compound; space group; system; theory; E(ε) − E(0) [meV atom⁻¹]; direction-averaged in-plane stress σ_ip (positive for tension) [GPa]
Sc3GaN4; R-3m; -3.6% biaxial strain in the (0001) plane; DFT-PBEsol; 47.78; -20.71
Hf3Co2Si3; Cmcm; +1% biaxial strain in the (001) plane; PET-MAD-S 1.6 (machine-learned potential); 2.961; 3.153
ZrTiSn2S8; C2/m; -3.6% biaxial strain in the (001) plane; DFT-PBEsol; 20.30; -4.115
Au3Cu2Ag3; P-4m2; +3% biaxial strain in the (001) plane; EAM (force field); 7.577; 2.255